Simulation summary

Cu3BiO4 (Pm-3n), Cl substituting for O, 1 in 16 by HISS -> density of states N(E) averaged over approximately E_F ± 0.4 eV 0.291 states/eV per atom
ordered LaHf0.5Zr0.5Pt(001) (Ibam, orthorhombic), 7.0 Å slab by r2SCAN meta-GGA -> surface energy 1.4 J m-2
Ag2 Ba1 Mg6 (P4/mmm, tetragonal) by r2SCAN meta-GGA -> length of lattice vector a 4.656 Å, c-axis lattice parameter 10.33 Å
Ni5 Rh1 Ti6 (C2/m, monoclinic) by MACE-MPA-0 (machine-learned potential) -> lowest zone-center optical phonon frequency (negative if imaginary) 34.12 cm⁻¹
Cl6 Cs1 Li1 Sn1(11-20) (P312, trigonal), 13.0 Å slab by DFT (PBEsol) -> ionisation energy 6.4 eV
Pt4 Rh1 Ta5(110) (P4/mmm, tetragonal), 7.9 Å slab by HSE06 hybrid DFT -> computed band gap E_g 0.0 eV
CV2 (P-3m1), Au substituting for V, 1 in 18 by r2SCAN meta-GGA -> length of lattice vector a 2.894 Å, c-axis lattice parameter 4.530 Å, mean dopant–neighbour distance over the 3 closest atoms 2.257 Å, atomic volume change ΔΩ/Ω_0 1.842 %
PdAu2In (P4/mmm), Ni substituting for Au, 1 in 16 by r2SCAN meta-GGA -> density of states N(E) averaged over approximately E_F ± 0.4 eV 0.396 states/eV per atom
C14 Laves phase ScTc2 (P63/mmc) by GAM -> density of states N(E) averaged over approximately E_F ± 0.4 eV 0.946 states/eV per atom
Sc5IrNi4 (P4/mmm), (110) surface, 4.4 Å film by r2SCAN meta-GGA -> surface energy 1.4 J m-2
Al1 N1 Zr6(11-20) (R-3, rhombohedral), 12.6 Å slab by PET-OMAD-S (machine-learned potential) -> surface energy 1.8 J m-2
Mo1 Ta1 W2(110) (P4mm, tetragonal), 9.0 Å slab by HSE06 hybrid DFT -> computed band gap E_g 0.0 eV
Se1 Si2 (Cmcm, orthorhombic), 2D slab, 1-layer by DFT-LDA -> work function φ 4.9 eV
Ga3Al3AsSb5 (P3m1), neutral Ga-on-Al antisite (site 3 of 3), 36-atom cell, from the pure elements by PET-OMat-S+D3(BJ) (machine-learned potential) -> defect formation enthalpy ΔH_f 0.1 eV
In3 Sb1 Te6 (P2_1/m, monoclinic), Sn substituting for Sb (Sn(Sb)), 1 of 4 replaced by rVV10 -> substitutional energy -0.4 eV
ferroelectric LiTaO3 (R3c), Fe substituting for Li, 1 in 8 by DFT (PBEsol) -> substitutional energy 4.2 eV
Br6 Cd1 In1 Rb1 (P312, trigonal) by DFT (PBEsol) -> bulk modulus B 13 GPa
Co6 Ni1 Pd1 (Pmm2, orthorhombic) by PBEsol+DMFT -> largest persistent d-electron local moment in the paramagnet 0.897 μB, largest instantaneous d-shell magnetic moment 1.651 μB, quasiparticle mass renormalisation 2.287
Al1 Ga2 P1 Sb2 (P1, triclinic), As substituting for P (As(P)) (next to 3 Al and 1 Ga), 1 of 6 replaced by r2SCAN+SOC (remark: doubtful: it includes the strain energy of another functional's geometry) -> substitutional energy 0.0 eV
Bi1 La2 Rh2 (P4/mbm, tetragonal) by WC (remark: doubtful) -> density of states N(E) averaged over approximately E_F ± 0.2 eV 0.711 states/eV per atom
L12 YPd3(111) (Pm-3m, cubic), 7.0 Å slab by PET-OMAD-S (machine-learned potential) -> surface energy 1.4 J m-2
As1 Cr1 Pd1 (Pnma, orthorhombic) by DFT (PBEsol) (remark: without LO-TO splitting) -> highest Γ-point phonon frequency 273 cm⁻¹
Ge1 La5 Rh2 (Fmmm, orthorhombic), As substituting for Ge (As(Ge)), 1 of 4 replaced by r2SCAN meta-GGA -> density of states N(E) averaged over approximately E_F ± 0.4 eV 0.843 states/eV per atom
K2B2Se7 (P-1) by HISS -> computed largest energy gap near the Fermi level 3.202 eV, computed energy gap between occupied and unoccupied states 3.202 eV